With r²SCAN, we obtain for a neutral Mo-on-Nb antisite defect in Mo6Nb in R-3, no. 148 (35-site supercell) an avg. 1NN radial relaxation around the defect (+ outward, − inward) of -0.019 angstrom and a largest displacement magnitude among host-lattice atoms of 0.025 angstrom. With r²SCAN, we obtain for a neutral Hf vacancy in C4HfMoTa2 in I-4m2, no. 119 (32-site supercell) an avg. 1NN radial relaxation around the defect (+ outward, − inward) of -0.034 angstrom and a largest displacement magnitude among host-lattice atoms of 0.226 angstrom. With r²SCAN, we obtain for a neutral In-on-Ga antisite defect (site 3 of 3) in ordered In0.4Ga0.6N in Cm, no. 8 (30-site supercell) an avg. 1NN radial relaxation around the defect (+ outward, − inward) of 0.153 angstrom and a largest displacement magnitude among host-lattice atoms of 0.173 angstrom. With HSE06, we obtain for a neutral O vacancy (site 2 of 4) in AlGa2Li3O6 in Cm, no. 8 (36-site supercell) an avg. 1NN radial relaxation around the defect (+ outward, − inward) of 0.126 angstrom and a largest displacement magnitude among host-lattice atoms of 0.361 angstrom. With r²SCAN, we obtain for a neutral Ag-on-Cl antisite defect (5-fold site) in AgCl3Cs in I4/mmm, no. 139 (40-site supercell) an avg. 1NN radial relaxation around the defect (+ outward, − inward) of 0.017 angstrom and a largest displacement magnitude among host-lattice atoms of 0.553 angstrom. With r²SCAN, we obtain for a neutral Co-on-Mo antisite defect in CoMo2Ni in I4/mmm, no. 139 (32-site supercell) an avg. 1NN radial relaxation around the defect (+ outward, − inward) of -0.035 angstrom and a largest displacement magnitude among host-lattice atoms of 0.039 angstrom. With r²SCAN, we obtain for a neutral C vacancy in C3NS3Sc8 in R-3m, no. 166 (30-site supercell) an avg. 1NN radial relaxation around the defect (+ outward, − inward) of 0.089 angstrom and a largest displacement magnitude among host-lattice atoms of 0.094 angstrom. Calculations on a neutral S vacancy (next to 1 Al, 2 Cd and 1 Cu) in AlCdCuS3 in Cm, no. 8 (36-site supercell) with r²SCAN yield an avg. 1NN radial relaxation around the defect (+ outward, − inward) of -0.209 angstrom and a largest displacement magnitude among host-lattice atoms of 0.604 angstrom. With r²SCAN, we obtain for a neutral Te vacancy (site 3 of 7) in CdHg4Mg2Te7 in R3m, no. 160 (42-site supercell) an avg. 1NN radial relaxation around the defect (+ outward, − inward) of -0.190 angstrom and a largest displacement magnitude among host-lattice atoms of 2.697 angstrom. With r²SCAN, we obtain for a neutral Ta vacancy in CoMnTa2 in P4/mmm, no. 123 (32-site supercell) an avg. 1NN radial relaxation around the defect (+ outward, − inward) of 0.054 angstrom and a largest displacement magnitude among host-lattice atoms of 0.084 angstrom. With HSE06, we obtain for a neutral Hf-on-Sn antisite defect in HfMg2O6Sn in R3, no. 146 (40-site supercell) an avg. 1NN radial relaxation around the defect (+ outward, − inward) of 0.014 angstrom and a largest displacement magnitude among host-lattice atoms of 0.020 angstrom. Calculations on a neutral Ta-on-Ti antisite defect in AlC4Ta2Ti in P2/m, no. 10 (32-site supercell) with r²SCAN yield an avg. 1NN radial relaxation around the defect (+ outward, − inward) of 0.009 angstrom and a largest displacement magnitude among host-lattice atoms of 0.025 angstrom. Calculations on a neutral P vacancy (site 1 of 3) in ordered In0.5Al0.5BP2 in Pmm2, no. 25 (32-site supercell) with r²SCAN yield an avg. 1NN radial relaxation around the defect (+ outward, − inward) of 0.071 angstrom and a largest displacement magnitude among host-lattice atoms of 0.477 angstrom. Calculations on a neutral Se vacancy (next to 6 Sc) in CaSc4Se5 in C2/m (30-atom cell) with PBEsol yield an avg. 1NN radial relaxation around the defect (+ outward, − inward) of 0.057 angstrom and a largest displacement magnitude among host-lattice atoms of 0.089 angstrom. Calculations on a neutral N vacancy (site 4 of 6) in AlAsGa3N3 in Pm, no. 6 (32-site supercell) with r²SCAN yield an avg. 1NN radial relaxation around the defect (+ outward, − inward) of -0.031 angstrom and a largest displacement magnitude among host-lattice atoms of 0.372 angstrom. Calculations on a neutral Sn-on-As antisite in Ba2GaSnAs in P-1 (30-atom cell) with r²SCAN yield an avg. 1NN radial relaxation around the defect (+ outward, − inward) of 0.047 angstrom and a largest displacement magnitude among host-lattice atoms of 0.251 angstrom.